| crystal | symmetry | functional | ΔHf [eV/atom] |
|---|---|---|---|
| orthorhombic CaLaGaSi | Amm2 | PET-OMat-S (machine-learned potential) | -0.61 |
| rhombohedral In2B2Al3Sb7 | R3m | DFT-PBEsol | 0.22 |